Computed values

Crystal, Space group, Method, Result
B4 Co4 Y1, "P42/n, tetragonal", DFT (r2SCAN), d_NN(B–B) 1.77 angstrom; nearest-neighbour Co–B distance 1.97 angstrom; nearest-neighbour Y–B distance 2.74 angstrom
Ti2RuIr, P4/mmm, DFT (r2SCAN), nearest-neighbour Ti–Ir distance 2.67 angstrom; nearest-neighbour Ti–Ru distance 2.67 angstrom
Ru1 Ti1 Zn4, "F-43m, cubic", DFT (r2SCAN), d_NN(Zn–Zn) 2.43 angstrom; nearest-neighbour Ru–Zn distance 2.85 angstrom; nearest-neighbour Ti–Zn distance 2.85 angstrom
La4AgSnO, Cmcm, DFT (r2SCAN), nearest-neighbour La–O distance 2.46 angstrom; nearest-neighbour La–Ag distance 3.02 angstrom; nearest-neighbour La–Sn distance 3.21 angstrom